With r2SCAN+rVV10, we obtain for Hg2PCl2 (space group C2/m) (remark: has imaginary modes) a softest phonon mode frequency (negative if unstable) of -26 cm^-1 and a maximum phonon frequency of 489 cm^-1.
Calculations on Y₃AuO₆ (space group #2) (at 300 kelvin) with r²SCAN yield a 50% thermal conductivity accumulation frequency of 55 cm^-1 and a 90% thermal conductivity accumulation frequency of 178 cm^-1.
With r2SCAN with spin–orbit coupling, we obtain for free holes in dolomite-type MgSn(BO₃)₂ a thermopower at 600 K for a doping level of 1e+18 cm⁻³ of 877 uV/K, a thermopower at 600 K for a doping level of 1e+19 cm⁻³ of 678 uV/K, a thermopower at 600 K for a doping level of 1e+20 cm⁻³ of 480 uV/K and a thermopower at 600 K for a doping level of 1e+21 cm⁻³ of 282 uV/K.
Calculations on Zr₂Pd₂AlSb (space group #122) with r²SCAN yield a wavenumber of the most intense infrared band of 194 cm^-1, an integrated intensity of the strongest infrared absorption band of 351 km/mol, a total IR intensity of 1253 km/mol and a largest ω_LO among the polar modes of 284 cm^-1.
With r2SCAN with spin–orbit coupling, we obtain for BaAu2SnS4 (space group C2221) (remark: The undoped crystal's own electrons and holes change the coefficient by 10 μV/K or more up to 10¹⁸ per cm³ at 900 K, and the second set's often at heavier doping and lower temperature too. Those values hang on the gap, and on giving electrons and holes the same relaxation time. r2SCAN usually makes a gap too narrow. HSE06 gives these bands a gap of 1.40 eV) a Seebeck coefficient S (undoped, DOS scattering, 600 K) of -299 uV/K and a Seebeck coefficient S (undoped, DOS scattering, 900 K) of -169 uV/K.
Calculations on CB electrons in SrMgBiF (space group #129) with r2SCAN with spin–orbit coupling (remark: The undoped crystal's own electrons and holes change the coefficient by 10 μV/K or more up to 10¹⁸ per cm³ at 900 K, and the second set's often at heavier doping and lower temperature too. Those values hang on the gap, and on giving electrons and holes the same relaxation time. r2SCAN usually makes a gap too narrow. HSE06 gives these bands a gap of 0.78 eV) yield a (PF/τ)_max (300 K, abs(S) ≥ 100 μV/K) of 3.3 ×10¹⁰ W/(m K² s) and a (PF/τ)_max (600 K, abs(S) ≥ 100 μV/K) of 22 ×10¹⁰ W/(m K² s).
With r²SCAN, we obtain for fluorite-type UN₂ (remark: without LO-TO splitting) a maximum zone-center phonon frequency (no LO-TO splitting) of 513 cm^-1.
With HSE06 with spin–orbit coupling, we obtain for electrons in Ba2ZnSbP (space group P21/m) a (S²σ/τ)_max at room temperature of 17 ×10¹⁰ W/(m K² s), a (S²σ/τ)_max at T = 600 K of 36 ×10¹⁰ W/(m K² s) and a (S²σ/τ)_max at T = 900 K of 50 ×10¹⁰ W/(m K² s).
With HSE06, we obtain for EuZrS₃ (space group #62) a high-frequency dielectric constant of 8.58, an index of refraction of 2.93, an optical birefringence of 0.138, a reflectance in the transparent region below the gap of 0.241 and an electronic polarizability volume of 19.6 Å³ per formula unit.
Calculations on BaTi2O5 (space group C2/m) with r²SCAN yield an E_above_hull of 8 meV per atom, a cohesive energy E_c of 6.59 eV atom⁻¹ and a mass density of 5.11 g/cm^3. When BaTi2O5 (monoclinic, C2) is measured, the density is 5.2 g/cm³ (single crystal).
With r2SCAN+U, we obtain for MnP₂O₈ (space group #15) (at 600 kelvin) a cutoff frequency for 50% of the phonon heat transport in 100 nm grains of 98 cm^-1 and a cutoff frequency for 90% of the phonon heat transport in 100 nm grains of 335 cm^-1.
With r²SCAN, we obtain for Mg₂MnCr₃S₈ (space group #166) (at 600 kelvin) (remark: metallic, and in good metals electrons carry most of the heat; the lattice part leaves out scattering by electrons, so may be too high) a phonon thermal conductivity (κ_ph) of 4.2 W/(m·K), a k_L (no isotope scattering) of 4.3 W/(m·K), a lattice thermal conductivity including grain-boundary scattering (100 nm grains) of 2.8 W/(m·K), a lattice heat diffusivity of 2.0 mm²/s, a ρc_v of 2.11 MJ/(m³ K) and a heat-capacity-weighted mean anharmonic linewidth relative to frequency (%) of 2.5.
Calculations on ordered ZnTe₀.₅Se₀.₅ (space group #160) (at 300 kelvin) with r2SCAN+rVV10 yield a median free path ℓ of the phonons that carry heat of 99 nm, a median v_g of heat-carrying phonons of 2.1 km/s and a thermal-conductivity-weighted median phonon lifetime of 53 ps.
Calculations on 2H-CuScO₂ (space group #194) with r²SCAN yield an avg. on-site spring constant k of Cu of 171 N/m, an avg. on-site spring constant k of Sc of 236 N/m and an avg. on-site spring constant k of O of 218 N/m.
With r²SCAN, we obtain for La₂Zr₂O₇ pyrochlore an ε(0) of 30. Experimentally, it has a static permittivity of 25 (ceramic).
With r²SCAN, we obtain for ThIrSi₃ (space group #107) a temperature coefficient of resistivity at room temperature of 0.38 % per K, a ρ(77 K) of 5.9 μΩ-cm, an electrical resistivity ρ at room temperature of a 8 nm wire oriented along the most favourable of the three axes of 48 μΩ-cm, a 300 K current-weighted mean free path of conduction electrons of 5.6 nm, a Drude lifetime τ_D at room temperature of 8.4 fs and an electronic part of the thermal conductivity at room temperature derived from the electrical resistivity via the W–F law of 18 W/(m·K).
With r2SCAN+U and HSE06, we obtain for NiSiF₆ (space group #148) a high-frequency dielectric constant of 2.10, an ionic dielectric constant of 2.53, an index of refraction of 1.45, an optical birefringence of 0.007, a reflectance in the transparent region below the gap of 0.034 and an electronic polarizability volume of 5.54 Å³ per formula unit.
With r2SCAN with spin–orbit coupling, we obtain for free holes in Li₂MoO₄ (space group #148) (remark: The holes are so heavy that they may hop rather than move in bands, which the calculation assumes) a thermopower at room temperature for a doping level of 1e+18 cm⁻³ of 761 uV/K, a thermopower at room temperature for a doping level of 1e+19 cm⁻³ of 563 uV/K, a thermopower at room temperature for a doping level of 1e+20 cm⁻³ of 364 uV/K and a thermopower at room temperature for a doping level of 1e+21 cm⁻³ of 161 uV/K.
Calculations on free holes in huntite-type DyAl₃(BO₃)₄ with r2SCAN with spin–orbit coupling (remark: The holes are so heavy that they may hop rather than move in bands, which the calculation assumes) yield a (S²σ/τ)_max at room temperature of 2.8 ×10¹⁰ W/(m K² s), a (S²σ/τ)_max at T = 600 K of 4.5 ×10¹⁰ W/(m K² s) and a (S²σ/τ)_max at T = 900 K of 8.3 ×10¹⁰ W/(m K² s).
With PBEsol with spin–orbit coupling, we obtain for A15 Nb₃Bi a T_c assuming an effective Coulomb repulsion μ* of 0.10 of 0.82 K and a T_c assuming an effective Coulomb repulsion μ* of 0.16 of 0.11 K.
Calculations on CaSn2N2 (space group R-3m) with r2SCAN+rVV10 and r2SCAN yield an α_e of 0.905, an electron polaron stabilization energy of 56 meV, a polaron mass for electrons of 1.2 m_e, a Fröhlich electron-phonon coupling parameter for holes of 0.763, a binding energy E_pol of a hole polaron of 46 meV and a hole-polaron mass m_pol of 0.66 m_e.
Calculations on chalcopyrite NaPN₂ with r²SCAN yield a mean vibrational wavenumber of the Na sublattice of 211 cm^-1, a mean vibrational wavenumber of the P sublattice of 577 cm^-1 and a mean vibrational wavenumber of the N sublattice of 632 cm^-1.
With r²SCAN, we obtain for Ag₂CdSiTeS₃ (space group #8) a high-frequency dielectric constant of 6.68, an ionic dielectric constant of 3.24, an index of refraction of 2.58, an optical birefringence of 0.115, a reflectance in the transparent region below the gap of 0.195 and an electronic polarizability volume of 30.2 Å³ per formula unit.
With r²SCAN, we obtain for Mg₃WO₆ (space group #14) (remark: has imaginary modes; without LO-TO splitting) a maximum zone-center phonon frequency (no LO-TO splitting) of 834 cm^-1.